At the DFT-r2SCAN level, Ru2PdPt6Pb [I4/mmm] shows a formation energy of -0.04 eV/atom.